Simulation summary

crystal  space group  case  method  remark  result  experimental value
ScYSi2O7  C2  -  DFT-PBEsol  -  calculated band gap Eg 4.54 eV  -
monoclinic ordered In0.125Ga0.875P0.625As0.375  Cm  uniaxial strain ∥ [010]: +2%, transverse dimensions constant  DFT-PBE  -  hole eff. mass (directional harmonic avg.) 0.136 m_0; total energy per atom referenced to zero strain 3.406 meV atom⁻¹; tension-positive uniaxial stress 2.516 GPa  -
cubic GeCo  Pm-3m  spin-polarized, FM  DFT (LDA)  -  highest spin magnetic moment among all atomic sites 0.792 Bohr magnetons  -
rhombohedral ordered Sr0.5Ca0.5O  R-3m  uniaxial [0001] strain of +1.2%  DFT-PBE  -  atomic volume 15.9 A^3/atom  -
rhombohedral ordered In0.5Ga0.5Se  R3m  -  GW (G0W0@PBE)  -  calculated band gap Eg 1.13 eV  -
CrNbC2  R-3m  -  AM05  doubtful: it includes the strain energy of another functional's geometry  formation enthalpy -0.22 eV/atom  -
hexagonal Ru5Pt3  P-6m2  +1.6% (0001) biaxial strain  MACE-MPA-0 (machine-learned potential)  -  atomic volume 14.8 A^3/atom  -
hexagonal Y3Fe13Si2  P6/mmm  -  DFT-PBE  -  cell parameter a 5.063 angstrom; cell length c 11.61 angstrom  -
monoclinic RuCo  Cm  uniaxial [001] strain of -1.5%  PET-OMat-S (machine-learned potential)  -  total energy per atom referenced to zero strain 2.811 meV atom⁻¹; tension-positive uniaxial stress -5.061 GPa  -
tetragonal carborundum (SiC)  I-4m2  -1% (001) biaxial strain  DFT-r2SCAN  doubtful  total energy per atom referenced to zero strain 1.399 meV atom⁻¹  -
TaGe2  P6222  -  PET-OMat-S (machine-learned potential)  -  energy relative to the MoSi2-type phase -60.11 meV atom⁻¹  -
orthorhombic titanium orthosilicate (TiSiO4)  Cmmm  -2.25% (010) biaxial strain  DFT-PBEsol  doubtful  one-third of the trace of the high-frequency dielectric tensor 5.691  -
hexagonal Hf6FeTeS  P-6  -  PET-OMat-S (machine-learned potential)  without LO-TO splitting  ω_max(Γ) 237 cm-1  -
tetragonal Pt2AlCu9  P4/mmm  -  DFT-PBEsol  -  mass density 11.14 g/cc; mean nearest-neighbour (NN) spacing 2.572 angstrom; cell parameter a 3.694 angstrom; cell length c 10.80 angstrom; average nearest-neighbor distance at the 12-coordinate Al site 2.573 angstrom  -
monoclinic ordered W0.25Mo0.75Se0.25Te1.75  Pm  +1.6% (001) biaxial strain  vdW-DF2  -  DOS near EF (about ±0.4 eV) 0.378 states/eV per atom  -
cubic yttrium dialuminide (YAl2)  Fd-3m  under 2 GPa  MACE-MPA-0 (machine-learned potential)  without LO-TO splitting  ω_max(Γ) 345 cm-1  -
NaNbO3  R3c  -  DFT-HSE06  -  calculated band gap Eg 4.31 eV  NaNbO3 (Pbcm): band gap 3.4 eV (photoconductivity)
orthorhombic RbNa5S6  Amm2  -  AM05  -  atomic volume 25.2 A^3/atom  -
hexagonal ScMn6Ge6  P6/mmm  uniaxial [1-100] strain of +2%  DFT-PBE  -  ⟨ε⊥⟩ -0.386 %  -
MoSSe  -  nanosheet, both in-plane lattice constants changed by +2%  DFT-PBE  doubtful  E_vac − E_CBM 4.03 eV  -
tetragonal ZrPbS  P4/nmm  -3% (001) biaxial strain  DFT-PBEsol  -  out-of-plane strain ε⊥ for the (001) orientation 1.386 %  -
orthorhombic MnNi  Amm2  -  DFT-PBEsol  -  magnetic moment 0.00 μ_B/atom  -
Nb2CN  P4/nmm  -  AM05  -  DOS near EF (about ±0.2 eV) 0.427 states/eV per atom  -
orthorhombic NiVAlO4  Imma  -  PBE+U  -  magnetic moment 0.00 μ_B/atom  -